First-principles data

Cs2SnGe3O9 in P63/m
functional: r2SCAN
germanium 4s occupation number per atom: 0.5
occupied Ge 4s band centre relative to the VBM: -7.22 eV
germanium 4p occupation number per atom: 1.0
occupied Ge 4p band centre relative to the VBM: -3.91 eV
oxygen 2p occupation number per atom: 5.1
occupied O 2p band centre relative to the VBM: -2.00 eV

BaYTl2 in P4/mmm
functional: r2SCAN
thallium 6p occupation number per atom: 2.4
mean energy of the filled thallium 6p states measured from the Fermi level: -1.60 eV